DFT results

Within DFT (r2SCAN), rhombohedral LiS4Sc3 (space group No. 166) is found to have an E_f of -2.07 eV per atom.
Within DFT (r2SCAN), CoGe2 (space group Cmce) is found to have an E_f of -0.01 eV per atom.
Ca24HgSn3O32 (space group Pm-3m) was studied in r2SCANh, where its E_f equals -2.87 eV per atom.
Within r2SCAN+rVV10, monoclinic stannous sulfide (space group No. 13) is found to have an E_f of -0.48 eV per atom. When SnS (Pnma) is measured, the formation enthalpy is -100 kJ/mol (298 K).
orthorhombic As3Cd2Ga3Se2 (space group No. 44) was studied in r2SCAN+rVV10, where its E_f equals -0.53 eV per atom.
Rb2Te3 (space group Cmc21) was studied in r2SCAN+rVV10, where its E_f equals -0.87 eV per atom.
Within r2SCAN+rVV10, Pt2B (space group Cmcm) is found to have an E_f of -0.22 eV per atom.
tetragonal AuFe5Pt4 (space group No. 123) was studied in DFT (r2SCAN), where its E_f equals -0.25 eV per atom.
Within DFT (r2SCAN), monoclinic AlNaSb2Se2Sr3 (space group No. 10) is found to have an E_f of -1.43 eV per atom.
Within DFT (r2SCAN), cubic thallium bismuth disulfide (space group No. 227) is found to have an E_f of -0.47 eV per atom.
Within r2SCAN+rVV10, tetragonal CaLi2S4Si (space group No. 121) is found to have an E_f of -1.53 eV per atom.
Within DFT-PBEsol, trigonal BiLi7Ru (space group No. 156) is found to have an E_f of -0.01 eV per atom.